DFT results

GGA-PBEsol gives Ag2SiO3 (P21/c) a bulk modulus of 69 GPa.
HSE12s gives Cd₃Pt (P4/mmm, #123) (on the lattice of PtAu3) (remark: doubtful) an average band velocity magnitude at EF of 11.06 10⁵ m/s.
GGA-PBEsol gives F₆GaLiTl₂ (P3̄m1, #164) a V/N of 15 Å3/atom.
r2SCAN+rVV10 gives AgHfS₄Sc (Imma, #74) a V/N of 22 Å3/atom.
GGA-PBEsol gives Ge₄Sn (Imma, #74) (-1.2% biaxial strain in the (100) plane) (remark: without LO-TO splitting) a top zone-centre optical mode of 270 cm-1.
GGA-PBEsol gives GeNiPd (P4/nmm, #129) a density of states N(E) averaged over approximately EF ± 0.2 eV of 0.167 states/eV per atom.
PBEsol+DMFT predicts that CdI2-type nickel dioxide (-1.6% uniaxial strain along [1-100]) has a maximum dynamically screened moment of a d shell in the paramagnetic state of 0.000 μB and a highest instantaneous on-site magnetic moment of the d electrons of 1.189 μB.
GGA-PBEsol predicts that Al₃AsBP₃ (Pm, #6) has a V/N of 19 Å3/atom.
vdW-DF2 predicts that AuNCO (Cmcm) has an electron effective mass m* of 1.42 m_0.
HSE gives AgRu₃Ti₄ (Pmmm, #47) (on the lattice of Ti4Ru3Cu) a calculated Eg of 0.0 eV.
HSE gives Mg₃ScY₂ (P4/mmm, #123) (remark: without LO-TO splitting) a top zone-centre optical mode of 243 cm-1.
r²SCAN predicts that AuRh (P6̄m2, #187) (on the lattice of IrRh) has a softest optical mode frequency at q = 0 (negative if unstable) of 111.7 cm-1.
PET-OMAD-S (machine-learned potential) predicts that Y2ZnAl (Amm2) has a bulk modulus of 56 GPa.
revPBE0+SOC gives F₆HfMg (R3̄, #148) (on the lattice of MgTiF6) a calculated Eg of 10.9 eV.
GGA-PBEsol predicts that Ga2SbN2As (P3m1) (on the lattice of Ga2AlN2As) has a density of states N(E) averaged over approximately EF ± 0.2 eV of 0.316 states/eV per atom, an intraband plasma frequency ωp (E ∥ c) of 2.970 eV, a ⟨ρλ⟩ (orientational average) of 17.54 10⁻¹⁶ Ω m² and a product of resistivity and electron mean free path in the ab plane of 14.92 10⁻¹⁶ Ω m².
r²SCAN gives AgNi₇ (Fm3̄m, #225) a calculated Eg of 0.0 eV.
GGA-PBEsol predicts that IrCuAl2 (P63mc) has a V/N of 14 Å3/atom.
DFT-LDA gives Ge2BiSbTe5 (Cm) (remark: doubtful: it includes the strain energy of another functional's geometry) a heat of formation of 0.0 eV atom⁻¹.
MACE-MPA-0 (machine-learned potential) gives AlPt₂SrZn (I4̄m2, #119) a bulk modulus of 85 GPa.
r2SCAN+rVV10 predicts that LiRh (P6̄m2, #187) (remark: doubtful) has an average band velocity magnitude at EF of 3.635 10⁵ m/s.
GFN1-xTB (tight binding) predicts that SnGe3Si6 (I-4m2) (-1% uniaxial strain along [110]) has a softest optical mode frequency at q = 0 (negative if unstable) of 41.02 cm-1.
WC predicts that TiO₂ (titania) (I4/mmm, #139) (remark: doubtful: it includes the strain energy of another functional's geometry) has a heat of formation of -3.1 eV atom⁻¹. Experimentally, TiO2 (rutile, P42/mnm) has a formation enthalpy of -3.261 eV/atom (298 K).
DFT-LDA gives AlNi₂Pd (P4/mmm, #123) (at 5 GPa) a net magnetic moment μ of 0.0 μB per atom.
GGA-PBEsol predicts that KScTe₂ (P6₃/mmc, #194) (remark: doubtful) has a static k value of 17.
GGA-PBEsol predicts that PdPt₂Sb₂ (R3̄m, #166) (+2% uniaxial strain along [1-100]) has a softest optical mode frequency at q = 0 (negative if unstable) of 70.96 cm-1.
PET-OMAD-S (machine-learned potential) gives PtGe (platinum monogermanide) (P2₁3, #198) (remark: without LO-TO splitting) a top zone-centre optical mode of 192 cm-1.
r²SCAN predicts that CCa₂Cl₂N₂ (C2/m, #12) has an average distance from the Ca site to its 3 nearest neighbors of 2.465 Å.
SCAN0 gives AlGa₂NP₂ (I4̄m2, #119) (-3.6% biaxial strain in the (001) plane, other dimensions held) a calculated direct band gap of 2.299 eV.
PBEsol+DMFT predicts that T′-phase lanthanum cuprate has a maximum dynamically screened moment of a d shell in the paramagnetic state of 0.155 μB, a highest instantaneous on-site magnetic moment of the d electrons of 0.729 μB and an effective mass enhancement of 1.472.
MACE-MPA-0 (machine-learned potential) gives TiHfTaGe6 (P2) (at 3 GPa) a softest optical mode frequency at q = 0 (negative if unstable) of 97.16 cm-1.
BEEF-vdW gives L12 TaRh3 (Pm-3m) a heat of formation of -0.6 eV atom⁻¹.
GGA-PBEsol gives As₂Pt₂Sr (I4/mmm, #139) a (ρλ)_c of 23.41 10⁻¹⁶ Ω m², a Poisson's ratio (Voigt–Reuss–Hill average) of 0.364, a vL (polycrystal) of 3.869 km/s, a transverse wave speed cT in a polycrystalline solid of 1.789 km/s and an elastic-constant Debye temperature TD of 220.7 K.